At the rev-vdW-DF2 level, H atom transfer from adsorbed C2H5 to the Si-terminated (112) surface of tetragonal MoSi2, leaving C2H4* shows a C-H distance in the transition state (breaking bond) of 1.68 Å, a magnitude of the transition state's imaginary frequency (rigid slab) of 548 cm-1, a net Bader charge on the adsorbate in the transition state of -0.52 e and a zero-point correction to the forward barrier of -0.16 eV.
According to B2GP-PLYP-D3(BJ)//ωB97X-D3(BJ), the gas-phase dissociation AlMeI → AlI + CH3 (remark: not checked against measurements) has a bond dissociation energy at 0 K of 1.48 eV.
At the RPBE//rev-vdW-DF2 level, the dissociation of adsorbed CH3CNHCH into adsorbed CH3CNHC and H on Ru(0001) shows an activation barrier from the adsorbed reactant of 0.66 eV.
At the rev-vdW-DF2 level, ZrCl4 adsorbed on Si-terminated ZrSi2(021) (axes c < a < b) (remark: this method missed its lab check) shows an adsorption energy (negative if bound) of -1.64 eV and a formation energy (against Zr(s), HCl(g) and H2(g)) of -7.15 eV.
According to PBE0-D3(BJ)//ωB97X-D3(BJ), the gas-phase dissociation WO2(OMe) → WO2 + OCH3 (remark: not checked against measurements) has a bond dissociation energy at 0 K of 4.80 eV.
According to DFT-HSE06, a Zn atom (bonded to 4 O at 1.93 to 2.02 Å; 7.0 Å into the amorphous In3GaZn2O8 from the interface) in a stack of amorphous HfO2 on amorphous In3GaZn2O8 (remark: one small model of the interface) has an intrinsic-atomic-orbital (IAO) charge of Zn (ground state) of 1.53 e.
At the r²SCAN on r²SCAN+rVV10 geometries level, a free-standing (111) film of 5 cation layers cut from polar orthorhombic (Pca21) HfO2 (polar axis c, with 3 NH3 taken up on each face per 45 Å² cell) (remark: not checked against measurements) shows an energy of the crystal that it was cut from relative to the bulk monoclinic (P21/c) phase of 61.7 meV per cation.
According to B2GP-PLYP-D3(BJ)//ωB97X-D3(BJ), the reaction BI2(g) → BI(g) + I(g) (remark: not checked against measurements) has a bond dissociation energy at 0 K of 2.25 eV.
At the DFT (LDA) level, wurtzite-structure AlN with 16.7% of its cation sites occupied by La ((0001) film, in-plane biaxial strain -1%, a single quasi-random Al40La8N48 configuration) (remark: not checked against measurements) shows a lattice constant a of 3.192 Å and a lattice constant c of 5.185 Å.
According to DFT-HSE06, the O self-interstitial neighboring C replacing Al in alpha-aluminium oxide [R-3c] (global-minimum configuration found for each charge state) (remark: not checked against measurements) has a transition level above the valence band top at a hydrostatic volume change of -1.5% (+1/-1) of 3.062 eV, a transition level above the valence band top at a hydrostatic volume change of +1.5% (+1/-1) of 2.935 eV, a transition level above the valence band top at -2% biaxial strain in the (001) plane (+1/-1) of 3.111 eV, a transition level above the valence band top at +2% biaxial strain in the (001) plane (+1/-1) of 2.690 eV, a transition level above the valence band top at -1% strain under uniaxial stress along [100] in the most favourable orientation (+1/-1) of 2.994 eV and a transition level above the valence band top at +1% strain under uniaxial stress along [100] in the most favourable orientation (+1/-1) of 2.941 eV.
At the binary-encounter-Bethe (BEB) theory on Hartree-Fock orbitals with an ωB97M-V threshold level, gaseous Si(iPr)F2 (name: difluoro(isopropyl)silicon) (remark: not checked against measurements) shows a total electron-impact ionization cross section at 70 eV of 11.9 Å², a total electron-impact ionization cross section at 100 eV of 11.9 Å², a total electron-impact ionization cross section at 200 eV of 9.86 Å², a total electron-impact ionization cross section at 500 eV of 6.00 Å² and a total electron-impact ionization cross section at 1000 eV of 3.69 Å².
According to optB88-vdW//rev-vdW-DF2, the reaction HCHO* → CH2* + O* on Al-terminated θ-CuAl2(001) (remark: not checked against measurements) has a reaction energy (each species adsorbed separately) of -1.73 eV.
At the rev-vdW-DF2 level, HI/NiAl(110), clean surface (coverage 1.08 per nm², reacted: split into I (on Al and Ni) and H (on Ni), 1 I-H bond opened) (remark: the same calculation in r2SCAN+rVV10 missed its lab check; other products may be lower) shows a reactive adsorption energy from the gas (negative if exothermic) of -1.88 eV.
According to ωB97M-V//ωB97X-D3(BJ), the gas-phase dissociative electron attachment e⁻ + tBuCHO → (CH3)3CCO⁻ + H (parent molecule: 2,2-dimethylpropanal) (remark: not checked against measurements) has a thermochemical threshold energy at 0 K of 3.26 eV.
At the DD-PBE0 level, the N dopant at the O site of amorphous In-Zn-O with cation ratio In:Zn = 1:3 (O site, d(O–Zn) = 1.99, 2.02 Å and d(O–In) = 2.13, 2.30 Å in the pristine structure) (remark: a learned potential made the glass; not checked against measurements, and a related check on crystals missed; one site in one model) shows a transition level below conduction band (+1/-1) of 1.47 eV and a transition level above valence band (+1/-1) of 1.38 eV.
At the DFT (LDA) level, a 2-QL In2S3 film (α-In2Se3 prototype) with AbBcA–BaCcB stacking and an octahedral–octahedral interface (planes listed from the bottom, A/B/C for anions, vertical displacement field given as D/ε0, positive values point upward, coordinates frozen, lower vacuum potential subtracted from upper, not counting the external field's own drop) (remark: not checked against measurements) shows an electrostatic potential step at 2 V/nm of 3172.9 mV.